Simulation summary

1. SiSn in R3m, rhombohedral, antimony incorporated on the tin sublattice (site 2 of 5), x_Sb = 6.67%: LDA calculated widest gap near the Fermi level 0.250 eV, calculated gap between filled and empty levels 0.000 eV
2. Al$_6$AsSb$_5$ in C2, monoclinic, phosphorus incorporated on the antimony sublattice (site 2 of 3), 1 out of 20: B3LYP calculated widest gap near the Fermi level 2.273 eV, calculated gap between filled and empty levels 2.273 eV